Calculated properties

When the band of the O-H stretch of weakly hydrogen-bonded OH bonded to Si (the higher in wavenumber of 2 such; one mode per cell) at the reacting site after the step Hf-O-H* + AlMe3 → Hf-O-AlMe2* + CH4 (earlier: HfCl4 binds at O-H and loses Cl as HCl, then H2O replaces the grafted group's Cl with OH, releasing HCl (three times)) on Q³ α-cristobalite SiO2(101) surface (4.9 SiOH nm⁻²) (cell area 1.6 nm²) is calculated with DFT-PBEsol (remark: not checked against measurements; the product may have lower forms), the infrared intensity (per cell, field normal to the surface) is 12 km/mol.